Calculated properties

HSE06 ΔSCF run on SiO2 on the polar faces of Al0.25Ga0.75N, Ga atom (bonded to 1 O at 1.90 Å and 3 N at 1.91 to 1.94 Å; bonded to the added O; 1.4 Å into the Al0.25Ga0.75N from the interface at the N face (000-1) of Al0.25Ga0.75N) at an N dangling bond (backed by two Ga and one Al) with O in place of the N (charge 0; 1.1 Å into the Al0.25Ga0.75N from the interface at the N face (000-1) of Al0.25Ga0.75N) in a stack (remark: atoms' shifts narrowly missed their lab check; one small model of the interface) finished: Ga 2p CLS vs. the same atom with the defect absent = 0.28 eV
optB88-vdW//rev-vdW-DF2 run on formation of ScCl2* and Cl* from ScCl3* on the Al/Sc-terminated Al3Sc(111) slab with CH3CH(CH2)CH3 preadsorbed at a surface density of 3.4 nm⁻², slab cell with a surface area of 1.16 nm² (remark: the same calculation in rev-vdW-DF2 missed its lab check on clean surfaces' barriers; the saddle has no imaginary mode on a rigid slab; the layer rearranges into a higher form than its reference, and a lower one may exist) finished: TS energy vs. gas-phase reactant = -0.99 eV, transition-state energy relative to that on the clean surface, both referenced to the gas phase = 1.35 eV
TASK run on near-interface V_Si decorated with H at the Si2N2O–Si(001) interface, depth in Si = 3.5 Å, relative to interface 1 (remark: one site in one model; a broken-symmetry spin state; the same calculation in HSE06 missed its lab check) finished: ε(0/-1) − E_VBM, Si = 0.55 eV
LAK with a full core hole on r2SCAN geometries run on a-InZnO (In:Zn = 2:1), O atom (of a hydroxyl; neighbours Zn at 2.02 Å (which has 4 O), Zn at 2.13 Å (5 O), In at 2.24 Å (6 O); H at 0.982 Å; 0.98 Å from the defect) at interstitial H (charge +1; as a hydroxyl; nearest metals Zn at 2.3 Å, In at 2.6 Å, In at 2.6 Å, Zn at 2.6 Å and In at 2.9 Å) (remark: such values missed their lab check; a learned potential made the glass) finished: change in oxygen K-edge X-ray absorption onset energy from that of the same atom without the defect = 2.45 eV, O K-edge absorption centroid shift relative to the same atom without the defect = 0.96 eV
hybrid DFT (HSE06) run on rhombohedral perovskite lanthanum aluminate, Si interstitial defect, at the lowest point of the migration energy curve (remark: rough, as the host's stress is far from linear; depends on the cell's size; a rival form or path lies close; not checked against measurements) finished: relaxation volume ΔV_rel of the 0 charge state = 23.3 Å3
transition-state theory on PBEsol run on single Au adatom on 1.5% biaxially tensile-strained Rh(111) (remark: not checked against measurements) finished: hopping rate per path in the easiest direction at 25 °C = 4.3e+09 s⁻¹, hopping rate per path in the easiest direction at 100 °C = 1.3e+10 s⁻¹, hopping rate per path in the easiest direction at 250 °C = 4.8e+10 s⁻¹
transition-state theory on HSE06-D3(BJ)//r2SCAN+rVV10 with a CCSD(T) cluster correction run on 4H-SiC(0001) with 1 ML OH (one per top Si), reaction O-H* + AlMe3 → O-AlMe2* + CH4 (first ligand exchange), A_cell = 0.98 nm² (remark: r2SCAN+rVV10 missed its lab check on barriers; a lower path may exist; on the hexagonally stacked one of this polytype's two terraces) finished: common logarithm of the reaction rate in s⁻¹ per open site under 1 Torr of reactant gas at 100 °C = 1.2, common logarithm of the reaction rate in s⁻¹ per open site under 1 Torr of reactant gas at 200 °C = 0.6, common logarithm of the reaction rate in s⁻¹ per open site under 1 Torr of reactant gas at 300 °C = 0.3, common logarithm of the reaction rate in s⁻¹ per open site under 1 Torr of reactant gas at 400 °C = 0.1, log10 k for the surface reaction of the adsorbed reactant (k in s⁻¹, 100 °C) = 4.7, log10 k for the surface reaction of the adsorbed reactant (k in s⁻¹, 200 °C) = 6.4
optB88-vdW//rev-vdW-DF2 run on HCOOH* → CHOH* + O* step on the (0001) facet of Ru precovered with 0.6 p-cymene per nm², 1.59 nm² cell, cymene: p-cymene (remark: the same calculation in rev-vdW-DF2 missed its lab check on clean surfaces' barriers; the clean surface's cell may differ in width) finished: transition-state energy relative to that on the clean surface, both referenced to the gas phase = -0.05 eV
rev-vdW-DF2//r2SCAN+rVV10 run on ScF3(100) surface at its five-coordinated site, reaction Sc(OH)* + 2 F* → Sc vacancy + ScF2(OH)(g) at a top Sc atom (originally bonded to 5 F), 1.62 nm² slab cell (remark: not checked against measurements; includes a rearrangement of the surface; the vacancy's form may be peculiar to r2SCAN+rVV10) finished: desorption energy of the etching product = 5.15 eV
binary-encounter-Bethe (BEB) theory on Hartree-Fock orbitals with an ωB97M-V threshold run on gaseous IrCl3Br, name: bromotrichloroiridium (remark: not checked against measurements; a ground state's spin is unsure) finished: total electron-impact ionization cross section at 12 eV = 0.162 Å²
DFT (r2SCAN) run on baddeleyite-type hafnium oxide, pair made of a N atom occupying an O lattice site and an Y atom occupying a Hf lattice site, lowest formation energy configuration for each q (remark: not checked against measurements) finished: relaxation volume in charge state +4 with the Fermi level at the valence band maximum = 17.1 Å3, relaxation volume for q = +4, EF at the CBM = 20.6 Å3, strain derivative of the defect formation energy, dE_f/dε, for biaxial tension in the (001) plane, q = +4, EF at the VBM = -203 meV/%, formation energy change per unit tensile strain under [100] uniaxial stress, q = +4, EF at the valence band maximum = -43 meV/%
transition-state theory on rev-vdW-DF2//r2SCAN+rVV10 run on a-SiO2 with an areal fluorine density of 4.1×10¹⁴ cm⁻², etch step (*O)3SiF + Cl2(g) → (*O)2SiClF + *OCl (Cl2 breaking the Si-O back bond), site with one Si atom initially bonded to one F (1.56 Å) and three O (1.61, 1.62, 1.63 Å), 1.45 nm² surface cell (remark: r2SCAN+rVV10 missed its lab check on barriers; a lower path may exist; a spin crossing wasn't calculated; one patch of a glass that a learned potential made; one site of one small amorphous model; the surface is metastable, as it has a lower form) finished: log10 of the gas-surface reaction rate per open site in s⁻¹ at 1 Torr and 25 °C, gas phase as the initial state = -47.9, log10 of the gas-surface reaction rate per open site in s⁻¹ at 1 Torr and 250 °C, gas phase as the initial state = -26.3, log10 of the gas-surface reaction rate per open site in s⁻¹ at 1 Torr and 600 °C, gas phase as the initial state = -14.7, log10 k (k in s⁻¹) at 25 °C, starting from the adsorbed state = -42.5, log10 k (k in s⁻¹) at 250 °C, starting from the adsorbed state = -19.1, log10 k (k in s⁻¹) at 600 °C, starting from the adsorbed state = -6.7
ωB97X-D3(BJ) run on post-reactive complex in the gas-phase reaction of Ir(NH2)F5 with NH3 to give Ir(NH2)2F4 and HF, S = 3/2 finished: H-F bond distance (bond that forms during the reaction) = 0.96 angstrom, hydrogen-fluorine bond order from Mayer analysis for the bond that the reaction forms = 0.88
RPBE//r2SCAN+rVV10 run on GaP (001) 2x2 with H surface termination, reaction Si2H6(g) + H* → SiH3* + SiH4(g) (exchange with a surface group; the molecule's Si atom bonds to the surface group's H atom, and the rest of the molecule stays on the surface) at a surface P atom, one H atom on each surface dimer, 1.18 nm² cell (remark: not checked against measurements) finished: reactant Ead (negative for exothermic adsorption) = 0.36 eV, net energy change from isolated reactants to isolated products = 0.47 eV, E(adsorbed products before desorption) − E(separated reactants) = 0.56 eV, desorption energy of the gas-phase product = -0.09 eV
rev-vdW-DF2 run on MoOBr* dissociation to MoBr* and O* on the Mo/N termination of β-Mo2N(001) finished: transition-state Mo–O bond length for the bond being broken = 3.12 angstrom, modulus of the imaginary harmonic frequency of the transition structure on a rigid slab = 30 cm-1, q_Bader(ads) at the TS = -0.87 e, zero-point energy contribution to the forward activation barrier = -0.02 eV
RPBE on rescaled PBEsol geometries run on copper (Fm-3m, #225), solute element Pt at the (111)-oriented free surface, unreconstructed stepped (332) slab, type-B close-packed step edge with a triangular microfacet, terraces 11.7 Å across, 7.6 Å of step per Pt atom (remark: the same calculation in r2SCAN+rVV10 missed its lab check; the binding is too near zero to tell its sign) finished: step binding energy (most stable step site vs. most stable terrace site, positive if the step is favored) = 0.05 eV, change in step energy per unit length on moving Pt from the terrace to the step = -7 meV/Å, log10 of the step-to-terrace site occupancy ratio (most stable site of each, dilute Boltzmann estimate at 25 °C) = 0.9, log10 of the step-to-terrace site occupancy ratio (most stable site of each, dilute Boltzmann estimate at 200 °C) = 0.6, log10 of the step-to-terrace site occupancy ratio (most stable site of each, dilute Boltzmann estimate at 400 °C) = 0.4